{"formula": "monoclinic B18HfMnTi7", "sg": "C2", "xc": "r²SCAN", "formation enthalpy [eV atom⁻¹]": -0.99}
{"formula": "monoclinic Al5Be4Co3O16", "sg": "Pm", "xc": "r2SCAN+U", "formation enthalpy [eV atom⁻¹]": -2.70}
{"formula": "tetragonal AlGe2Ni", "sg": "I4/mmm", "xc": "r²SCAN", "formation enthalpy [eV atom⁻¹]": -0.19}
{"formula": "monoclinic CF7Ti", "sg": "P2", "xc": "r2SCAN+U+rVV10", "formation enthalpy [eV atom⁻¹]": -2.79}
{"formula": "tetragonal Pd2SSe", "sg": "P4_2/mcm", "case": "non-spin-polarized", "xc": "r2SCAN+rVV10", "formation enthalpy [eV atom⁻¹]": -0.38}
{"formula": "cubic LaO2Zr", "sg": "Fd-3m", "xc": "r²SCAN", "formation enthalpy [eV atom⁻¹]": -2.77}
{"formula": "monoclinic InLaSe3", "sg": "P2_1/m", "xc": "r2SCAN+rVV10", "formation enthalpy [eV atom⁻¹]": -1.52}
{"formula": "monoclinic O6ReU", "sg": "P2_1/c", "xc": "r2SCAN+rVV10", "formation enthalpy [eV atom⁻¹]": -2.47}
{"formula": "monoclinic Cu3Ru2", "sg": "P2/m", "xc": "r²SCAN", "formation enthalpy [eV atom⁻¹]": 0.03}
{"formula": "CuNiPtO4", "sg": "Imma", "xc": "r2SCAN+U", "formation enthalpy [eV atom⁻¹]": -0.88}
{"formula": "Rh5BeAl4", "sg": "P4/mmm", "xc": "r²SCAN", "formation enthalpy [eV atom⁻¹]": -1.08}
{"formula": "trigonal AlHfMg", "sg": "P3", "xc": "r²SCAN", "formation enthalpy [eV atom⁻¹]": -0.28}
{"formula": "orthorhombic B4HfO8", "sg": "Pnma", "xc": "HSE", "formation enthalpy [eV atom⁻¹]": -2.72}
{"formula": "orthorhombic C2PtS2Sr5", "sg": "Pmmm", "xc": "r²SCAN", "formation enthalpy [eV atom⁻¹]": -0.98}
{"formula": "Al2GeO5", "sg": "Pnnm", "xc": "r2SCAN+rVV10", "formation enthalpy [eV atom⁻¹]": -2.78}
{"formula": "monoclinic BiFMg2Se3", "sg": "P2_1/m", "xc": "r2SCAN+rVV10", "formation enthalpy [eV atom⁻¹]": -1.50}
{"formula": "Ba2InF7", "sg": "P212121", "xc": "r²SCAN", "formation enthalpy [eV atom⁻¹]": -3.68}
{"formula": "monoclinic MoO4Sn2", "sg": "P2_1/c", "xc": "r2SCAN+rVV10", "formation enthalpy [eV atom⁻¹]": -1.72}
{"formula": "hexagonal lanthanum indate", "sg": "P6_3/mmc", "xc": "HSE", "formation enthalpy [eV atom⁻¹]": -2.59}
{"formula": "orthorhombic As3BaCu2Ta", "sg": "Pnma", "xc": "r²SCAN", "formation enthalpy [eV atom⁻¹]": -0.60}
{"formula": "tetragonal O4RuSi", "sg": "P-42_1m", "xc": "r²SCAN", "formation enthalpy [eV atom⁻¹]": -1.98}
{"formula": "tetragonal HfO12W4", "sg": "I4/mmm", "xc": "r2SCAN+U", "formation enthalpy [eV atom⁻¹]": -2.32}
{"formula": "ScBe4C2N", "sg": "R-3m", "xc": "r²SCAN", "formation enthalpy [eV atom⁻¹]": -0.55}
{"formula": "monoclinic Na2O11Pa2Ta2", "sg": "C2/c", "xc": "r2SCANh", "formation enthalpy [eV atom⁻¹]": -3.26}
{"formula": "CoNi3Be4", "sg": "I4/mmm", "xc": "r²SCAN", "formation enthalpy [eV atom⁻¹]": -0.43}
{"formula": "monoclinic BiO6Y3", "sg": "P2_1", "xc": "r2SCAN+rVV10", "formation enthalpy [eV atom⁻¹]": -3.23}
{"formula": "tetragonal SrTe2Zn", "sg": "P4_2/mmc", "xc": "r²SCAN", "formation enthalpy [eV atom⁻¹]": -1.12}
{"formula": "trigonal NbP5Ti3", "sg": "P3m1", "xc": "r2SCAN+rVV10", "formation enthalpy [eV atom⁻¹]": -1.09}
{"formula": "SrW4Ge", "sg": "Pmma", "xc": "r²SCAN", "formation enthalpy [eV atom⁻¹]": -0.17}
{"formula": "hexagonal nickel(II) oxide", "sg": "P6_3/mmc", "lab value": "NiO (Fm-3m): formation enthalpy -239.7 kJ/mol (298.15 K)", "xc": "HSE", "formation enthalpy [eV atom⁻¹]": -1.40}
{"formula": "cubic CoFe4O8Zn", "sg": "F-43m", "xc": "r2SCAN+U", "formation enthalpy [eV atom⁻¹]": -1.65}
{"formula": "Mg5Ni2O8", "sg": "I4/mmm", "xc": "r2SCAN+U", "formation enthalpy [eV atom⁻¹]": -2.21}